Simulation summary

According to PET-MAD, by classical dynamics at 300 K, Ta2V2C3 (C2/m, no. 12) (temperature: 1600) has a linear thermal expansion coefficient at room temperature from molecular dynamics with a universal interatomic potential of 6.8 10⁻⁶/K. According to r2SCAN meta-GGA, the B_i defect in HfZr2C3 (P-3m1, no. 164) has a ΔM_tot of the cell on adding one B atom of 0.00 Bohr magnetons. According to DFT (PBEsol), Cu15CdGa4 (P4/mmm, no. 123) has a ρ of 9.10 g/cc, a signed distance to the hull of all other phases (positive above) of 24 meV/atom and a total density of states (TDOS) at E_F of 0.30 per eV per atom. According to r2SCAN meta-GGA, Ag2PbO2 (C2/c, no. 15) has a modulus of elasticity in shear of 16 GPa and an elastic modulus (E) of 43 GPa. According to r2SCAN meta-GGA, Gd2GeB2O8 (Pbcn, no. 60) (remark: the magnetic order is undecided) has a maximum magnetic moment on an individual atom of 6.86 Bohr magnetons, a net magnetization of 0.00 T and a min(E_non-FM) − E_FM of -1 meV per magnetic atom. According to r2SCAN+rVV10, Sc3GaO (Pm-3m, no. 221) has a volume of 16.2 Å³/atom. At the RPBE level, the (001) facet of ZrCo2B2 (I4/mmm, no. 139) shows a DFT-RPBE adsorption energy E_ads of H of -0.37 eV. At the r2SCAN meta-GGA level, the (120) facet of orthorhombic CaVO3 shows a vacuum work function of 4.09 eV.